| formula | space group | case | theory | remark | result |
|---|---|---|---|---|---|
| Br1 I1 Pb1 | R3m | two-dimensional (2D) nanosheet, 3 layers | rSCAN | - | calculated VBM–CBM gap 2.70 eV |
| In4Sb2AsP | P-42m | - | PBE+D3(BJ) | doubtful | VRH shear modulus G 18.07 GPa; Hill Young's modulus EH 48.28 GPa; VRH Poisson's ratio 0.336; HV (empirical estimate) 2.728 GPa; longitudinal sound velocity vl (polycrystalline) 3.686 km/s; shear sound speed (polycrystalline) 1.832 km/s |